ZrPt5As in P4/mmm, #123, Sn_As, substituted fraction x = 1/4
functional: r2SCAN
DOS within ~0.4 eV of E_F: 0.384 states/eV per atom

Mo2RhCo in P4/mmm, W substituting for Mo, 1 in 16
functional: r2SCAN
DOS within ~0.4 eV of E_F: 0.641 states/eV per atom

PtZn3 in I4/mmm, (100) surface, 9.5 Å film
functional: AM05
remark: doubtful: it includes the strain energy of another functional's geometry
surface energy γ: 1.89 J/m2

Al8C3N4 in R-3m
functional: PBEsol
DOS within ~0.4 eV of E_F: 0.096 states/eV per atom